- cubic CdS(110) slab (F-43m, #216), 18.7-Å-thick slab: PBE+D3 (remark: doubtful: it includes the strain energy of another functional's geometry) surface formation energy 0.57 J m-2
- orthorhombic Cu3AgCo(010) slab (Imm2, #44), 3.7-Å-thick slab: PET-OMat-S (machine-learned potential) surface formation energy 1.48 J m-2
- trigonal AlGa2N3(11-20) slab (P3m1, #156), 9.5-Å-thick slab: SevenNet-0+D3(BJ) (machine-learned potential) surface formation energy 2.21 J m-2
- tetragonal NiVHfSi2(100) slab (I-4m2, #119), 3.7-Å-thick slab: DFT-PBEsol surface formation energy 2.06 J m-2
- trigonal Cd3SeTe2(11-20) slab (P3m1, #156), 9.2-Å-thick slab: PET-MAD-S 1.6 (machine-learned potential) surface formation energy 0.28 J m-2
- CuAu-type BiNa(110) slab, 7.2-Å-thick slab: r²SCAN+rVV10 (remark: doubtful: it includes the strain energy of another functional's geometry) surface formation energy 0.54 J m-2
- orthorhombic CrTi2N3(010) slab (Immm, #71), 8.4-Å-thick slab: PW91 (remark: doubtful: it includes the strain energy of another functional's geometry) surface formation energy 1.14 J m-2
- fcc Pd(111) slab, 4.6-Å-thick slab: revPBE (remark: doubtful: it includes the strain energy of another functional's geometry) surface formation energy 1.15 J m-2; vs experiment: Pd (fcc, Fm-3m): mean surface energy 2.1 J/m²
- rhombohedral In4NP2As(11-20) slab (R3m, #160), 10.2-Å-thick slab: DFT (LDA) (remark: doubtful: it includes the strain energy of another functional's geometry) surface formation energy 0.59 J m-2
- trigonal In2NP(11-20) slab (P3m1, #156), 5.8-Å-thick slab: WC surface formation energy 0.67 J m-2
- δ-WN(11-20) slab, 10.0-Å-thick slab: PET-OMAD-S (machine-learned potential) surface formation energy 1.89 J m-2
- Mg3ZnO4 (P4/mmm), (110) surface, 8.5 Å film: PBE+D3(BJ) (remark: doubtful: it includes the strain energy of another functional's geometry) surface formation energy 1.41 J m-2
- trigonal VZr2N3(10-10) slab (P-3m1, #164), 5.4-Å-thick slab: PET-OMat-S (machine-learned potential) surface formation energy 2.06 J m-2
- trigonal ordered Hg0.5Zn0.5Se(11-20) slab (P3m1, #156), 8.3-Å-thick slab: PBE+D3(BJ) (remark: doubtful: it includes the strain energy of another functional's geometry) surface formation energy 0.33 J m-2
- monoclinic SnZnO3(001) slab (C2/m, #12), 7.6-Å-thick slab: DFT (r2SCAN) (remark: doubtful: it includes the strain energy of another functional's geometry) surface formation energy 1.02 J m-2
- zinc-blende GaP (F-43m), (110) surface, 17.3 Å film: SevenNet-0 (machine-learned potential) surface formation energy 0.69 J m-2; vs experiment: surface energy 0.94 J/m² ((110) face, fracture energy, fracture experiments)
- CdO (F-43m), (110) surface, 5.4 Å film: DFT (r2SCAN) (remark: doubtful: it includes the strain energy of another functional's geometry) surface formation energy 0.96 J m-2; vs experiment: CdO (Fm-3m): mean surface energy 0.5 J/m² (rough surface enthalpy from heat of dissolution of powder, heat of solution calorimetry)
- monoclinic TaAs2(110) slab (C2/m, #12), 9.3-Å-thick slab: PET-OMAD-S (machine-learned potential) surface formation energy 1.49 J m-2
- monoclinic Ti2BC(100) slab (P2_1/m, #11), 4.4-Å-thick slab: DFT-PBE (remark: doubtful: it includes the strain energy of another functional's geometry) surface formation energy 1.64 J m-2
- tetragonal WPbS4(001) slab (I4_1/a, #88), 3.9-Å-thick slab: PET-MAD-S 1.6 (machine-learned potential) surface formation energy 0.16 J m-2
- C49 TiSi2(001) slab, 5.3-Å-thick slab: DFT (LDA) surface formation energy 2.06 J m-2
- hexagonal RuMo(11-20) slab (P-6m2, #187), 4.1-Å-thick slab: PET-OMat-S (machine-learned potential) surface formation energy 2.50 J m-2
- AgSnSe2 (R-3m), (11-20) surface, 8.1 Å film: DFT-PBE surface formation energy 0.27 J m-2
- monoclinic Ge2SiN4(010) slab (P2_1/m, #11), 4.5-Å-thick slab: PET-MAD-S 1.6 (machine-learned potential) surface formation energy 2.57 J m-2